Computed values

amorphous Si3N4 with 4.3 NH2 and 4.3 NH per nm², reaction C2H3O2* + H* → AcOH at a full inhibitor layer of acetic acid (bound by AcOH + NH2* → C2H3O2* + NH3; 4.3 per nm²), 1.16 nm² cell
functional: transition-state theory on optB88-vdW//r²SCAN+rVV10
remark: r2SCAN+rVV10 missed its lab check on layers' densities and losses; its edge-sharing tetrahedra may be unusually reactive; one patch of a glass that a learned potential made; the slab has a lower form
−kB d ln k_des/d(1/T) of the gaseous product at 250 °C: 2.05 eV
250 °C desorption rate constant of the gaseous product, as log10(k/s⁻¹): -1.4